| Formula | Symmetry | Method | Result |
|---|---|---|---|
| Cs$_{4}$VS$_{4}$ | P4$_{2}$/nmc | r²SCAN+rVV10 | calculated least direct gap 0.47 eV |
| La$_{2}$CoTiO$_{6}$ | P2$_{1}$/c | r²SCAN+U | electrons per atom (filled shells, La 5d) 1.1; band centre from the valence band top (filled shells, La 5d) -3.28 eV; electrons per atom (filled shells, La 4f) 0.2; band centre from the valence band top (filled shells, La 4f) -2.27 eV; electrons per atom (filled shells, Co 3d) 7.2; band centre from the valence band top (filled shells, Co 3d) -2.53 eV |